Rh in Fm-3m, No. 225, randomly distributed substitutional S on Rh sites, defect-to-lattice-site ratio 5.8:100, frozen ions, orientationally averaged by r2SCAN + Kubo-Greenwood on PBEsol geometries (remark: many defects may have changed form on relaxing) -> ρ0 25.1 μΩ·cm, residual resistivity per unit defect concentration 4.4 μΩ cm per % of sites
Mo in Im-3m, randomly placed Mg atoms on Mo sites, 3.0 per 100 lattice sites, atoms at rest, averaged over directions by PBEsol + Kubo-Greenwood -> ρ0 16.4 μΩ·cm, residual resistivity per unit defect concentration 5.5 μΩ cm per % of sites
AlRu in Pm-3m, No. 221, Al lattice sites left vacant at random, 6.1 per 100 lattice sites, i.e. 12% of the Al sublattice, ferromagnetic initialization, static lattice, directionally averaged, two-current model by r2SCAN + Kubo-Greenwood on PBEsol geometries (remark: spin mixing could raise it; this functional tends to overestimate metals' moments; relaxed without spin) -> ρ0 43.1 μΩ·cm, residual resistivity per unit defect concentration 7.0 μΩ cm per % of sites
Al in Fm-3m, No. 225, randomly distributed substitutional S on Al sites, defect-to-lattice-site ratio 5.8:100, frozen ions, orientationally averaged by PBEsol + Kubo-Greenwood (remark: many defects may have changed form on relaxing) -> ρ0 22.2 μΩ·cm, residual resistivity per unit defect concentration 3.8 μΩ cm per % of sites